HSE06 run on Ag8 Y1 (I4/mmm), (110) surface, 12.4 Å film (remark: doubtful: it includes the strain energy of another functional's geometry) finished: surface energy γ = 0.77 J m-2